Computed values

Task: estimate the HISS result for a germanium-for-bismuth substitution (GeBi) in a sheet of SrBiSe2F (site fraction 1/4).
Answer: theoretical HOMO-LUMO gap 0.000 eV

Q: What does HSE give for a bismuth-for-tellurium substitution (BiTe) in ordered InTe0.25S0.75 (No. 6) (site fraction 1/4) (remark: doubtful: it includes the strain energy of another functional's geometry)?
A: The energy of substitution is 2.0 eV.

Q: What does r²SCAN+D3(BJ)-ATM give for the (010) surface of K3Na2I5 (Immm) (13.7 Å film)?
A: The electron affinity χ is 1.4 eV.

Q: What does r²SCAN give for the Nb2Pd (1 0 0) surface (No. 140) (9.5 Å slab)?
A: The surface energy σ is 2.0 J/m2.

Q: What does AM05 give for Zr2Cu2GeSiAs2 (No. 115)?
A: The average DOS within approximately ±0.4 eV of the Fermi level is 0.205 states/eV per atom.

Q: What does r²SCAN+rVV10 give for the (100) surface of Na3CrO4 (I-42m) (5.0 Å film) (remark: doubtful: it includes the strain energy of another functional's geometry)?
A: The surface energy σ is 0.7 J/m2.

Q: What does SevenNet-0 (machine-learned potential) give for the Ti4CO (1 1 0) surface (No. 109) (4.9 Å slab)?
A: The surface energy σ is 1.8 J/m2.

Q: What does HSE give for TiW3N4 (No. 44)?
A: The average DOS within approximately ±0.4 eV of the Fermi level is 0.328 states/eV per atom.

Q: What does GGA-PBEsol give for the (100) surface of NbWMo (I4mm) (11.1 Å film)?
A: The average DOS within approximately ±0.2 eV of the Fermi level is 0.905 states/eV per atom.

Task: estimate the r²SCAN+SOC result for PdAu2Zn6 (No. 12) (remark: doubtful: it includes the strain energy of another functional's geometry).
Answer: formation energy from the elements -0.3 eV atom⁻¹

Q: What does r²SCAN+SOC give for the Nb4ZnSi (1 0 1) surface (No. 124) (5.9 Å slab)?
A: The average DOS within approximately ±0.2 eV of the Fermi level is 0.860 states/eV per atom.

Q: What does HSE give for a neutral N vacancy (next to 1 Nb, 1 Ta and 4 Ti) in TiTaNb2N4 (P4mm) (32-atom cell)?
A: The average DOS within approximately ±0.4 eV of the Fermi level is 0.373 states/eV per atom.

Task: estimate the HSE result for the La6AgGa (1 0 0) surface (No. 139) (10.6 Å slab) (remark: doubtful: it includes the strain energy of another functional's geometry).
Answer: surface energy σ 0.7 J/m2

Q: What does B3PW91 give for Mg3CdSn2O8 (Imm2)?
A: The theoretical width of the largest electronic gap close to EF is 4.023 eV and the theoretical HOMO-LUMO gap is 4.023 eV.

Q: What does GGA-PBEsol give for CsRbIn2O2 (Cm)?
A: The polycrystalline transverse sound velocity is 1.636 km/s and the Debye temperature from elastic constants is 183.4 K.

Task: estimate the r²SCAN result for the Y6In2C (1 1 1) surface (No. 225) (22.4 Å slab).
Answer: average DOS within approximately ±0.2 eV of the Fermi level 0.710 states/eV per atom

Task: estimate the SOGGA result for the GeO2 (0 0 1) surface (No. 12) (10.6 Å slab).
Answer: electron affinity χ 5.5 eV

Task: estimate the r²SCAN result for Ca2AlGeAs (No. 2).
Answer: cell length a 4.271 Å, unit-cell parameter b 6.599 Å and unit-cell edge length c 8.739 Å

Q: What does LDA give for the Mg4Sc3Ag (1 1 0) surface (No. 123) (7.4 Å slab)?
A: The work function Φ is 3.2 eV.

Task: estimate the GGA-PBEsol result for the (110) surface of HfPd2Au (P4/mmm) (7.3 Å film).
Answer: work function Φ 4.7 eV

Q: What does MS-B86bl give for the CrIr2Zn (1 1 0) surface (No. 123) (5.8 Å slab)?
A: The magnetization M is 0.5 μB per atom.

Task: estimate the HSE result for the ZnInGeAs3 (0 1 0) surface (No. 8) (4.1 Å slab).
Answer: ionization potential 5.5 eV

Q: What does HSE give for Fe3Pt2Ni (No. 123)?
A: The theoretical VBM–CBM gap is 0.0 eV.

Task: estimate the vdW-DF2 result for Sc4CoZnGa2 (No. 166).
Answer: average DOS within approximately ±0.4 eV of the Fermi level 0.623 states/eV per atom, spin polarisation of the electronic states near the Fermi level 4.87 % and maximum spin magnetic moment on a single atom 1.073 μB

Q: What does SevenNet-l3i5+D3(BJ) (machine-learned potential) give for In2TeS5 (P1)?
A: The Hill-averaged shear modulus GH is 9.10 GPa, the Hill Young's modulus EH is 24.36 GPa, the ν_VRH is 0.339, the polycrystalline longitudinal sound velocity is 3.077 km/s, the polycrystalline transverse sound velocity is 1.520 km/s and the Debye temperature from elastic constants is 168.8 K.

Q: What does MS-PBEl give for a neutral native indium interstitial (In_i) in La3Rh2In3 (No. 157) (24 atoms per supercell, pure elements as reference) (remark: doubtful: it includes the strain energy of another functional's geometry)?
A: The defect formation energy is -0.5 eV.

Task: estimate the SCAN+rVV10 result for the MgY2Sc (1 1 0) surface (No. 99) (14.9 Å slab).
Answer: work function Φ 3.3 eV

Q: What does GGA-PBEsol give for a hafnium-for-tantalum substitution (HfTa) in Ta2Pt (No. 140) (site fraction 1/16)?
A: The average DOS within approximately ±0.4 eV of the Fermi level is 0.766 states/eV per atom.

Task: estimate the HSE result for ordered Sn0.5Ge2.5C (No. 25).
Answer: theoretical VBM–CBM gap 0.0 eV

Task: estimate the HSE result for SnN2 (No. 205).
Answer: theoretical width of the largest electronic gap close to EF 2.398 eV and theoretical HOMO-LUMO gap 2.398 eV

Task: estimate the HSE result for the (110) surface of BaScAgS2Se (Cmcm) (3.8 Å film).
Answer: electron affinity χ 2.9 eV

Q: What does GGA-PBEsol give for VPd5Cu4 (No. 123)?
A: The average DOS within approximately ±0.2 eV of the Fermi level is 0.584 states/eV per atom, the spin polarisation of the electronic states near the Fermi level is 22.42 %, the elastic modulus C11 is 188.6 GPa, the elastic modulus C12 is 190.6 GPa, the elastic modulus C13 is 180.0 GPa and the elastic modulus C33 is 213.8 GPa.